Calculated properties

According to r²SCAN, ZrWAlC in P-3m1 has a near-Fermi-level density of states (DOS, window half-width ≈ 0.2 eV) of 0.327 states/eV per atom.

According to LDA, NiCu in Pm-3m has a near-Fermi-level density of states (DOS, window half-width ≈ 0.2 eV) of 1.614 states/eV per atom, an average band velocity magnitude at EF of 1.896 10⁵ m/s, a spin polarization near the Fermi level of -35.82 % and a highest spin magnetic moment among all atomic sites of 0.164 μB.

At the LDA level, AgAl in I4_1/amd shows a near-Fermi-level density of states (DOS, window half-width ≈ 0.2 eV) of 0.364 states/eV per atom.

According to AM05, TiNbGa2 in P4/mmm has a near-Fermi-level density of states (DOS, window half-width ≈ 0.2 eV) of 0.508 states/eV per atom and an average band velocity magnitude at EF of 4.980 10⁵ m/s.

At the MGGAC level, TaTi2W3C3 in P3m1 shows a near-Fermi-level density of states (DOS, window half-width ≈ 0.2 eV) of 0.367 states/eV per atom.

According to r²SCAN, MgLaPdSi2 in I-4m2 has a near-Fermi-level density of states (DOS, window half-width ≈ 0.2 eV) of 0.250 states/eV per atom, a direction-averaged Drude plasma frequency of 3.929 eV, an ωp (basal plane) of 4.105 eV, a c-axis Drude plasma frequency of 3.551 eV, a product of resistivity and electron mean free path, averaged over directions of 22.02 10⁻¹⁶ Ω m² and a ρ0λ within the basal plane of 21.31 10⁻¹⁶ Ω m².

According to r²SCAN, Ti3Co2In3 in P-62m has a near-Fermi-level density of states (DOS, window half-width ≈ 0.2 eV) of 0.488 states/eV per atom.

According to PBEsol, WRu2Zn in P4/mmm has a near-Fermi-level density of states (DOS, window half-width ≈ 0.2 eV) of 0.524 states/eV per atom, an average band velocity magnitude at EF of 3.864 10⁵ m/s, a polycrystalline shear modulus in the Voigt-Reuss-Hill approximation of 93.87 GPa, a VRH Young's modulus of 251.0 GPa, an elastic modulus C11 of 335.2 GPa and an elastic modulus C12 of 255.3 GPa.